{"compound": "vacuum-separated Hf0.5Zr0.5O2 (100) slab containing 8 cation planes and constructed from the tetragonal structure (space group P42/nmc)", "system": "orientation referred to a 3.6 Å × 3.6 Å × 5.2 Å cell, cation planes alternately Hf and Zr, 1 surface O per 37 Å² on each face replaced with 2 Cl apiece", "method": "LDA on r2SCAN+rVV10 geometries", "remark": "not checked against measurements; the bare film is only metastable", "oxygen-to-chlorine substitution energy of the bare film per O replaced by 2 Cl (reactant HCl, byproduct H2O, negative if favorable) [eV]": -2.920}
{"compound": "isolated slab with 8 metal-atom layers built from bulk ferroelectric Pca21 ZrO2 in the (101) orientation", "system": "P ∥ c, Cl⁻(ads) on the P+ face and H⁺(ads) on the P− face, 1 of each per 37 Å² cell", "method": "one-shot HSE06 on r2SCAN+rVV10 orbitals and geometries", "remark": "not checked against measurements; the bare film is only metastable", "ΔE per surface charge pair added by HCl uptake, vs. the bare slab (negative if favorable) [eV]": -3.394}
{"compound": "isolated slab with 6 metal-atom layers built from bulk ferroelectric Pca21 HfO2 in the (010) orientation", "system": "polar along c, each face carrying 2 × 2 F in place of 2 O per 26 Å²", "method": "LDA on r2SCAN+rVV10 geometries", "remark": "not checked against measurements; the bare film is only metastable; it may have no barrier to the lower form; only metastable", "oxygen-to-fluorine substitution energy of the bare film per O replaced by 2 F (reactant HF, byproduct H2O, negative if favorable) [eV]": -2.655}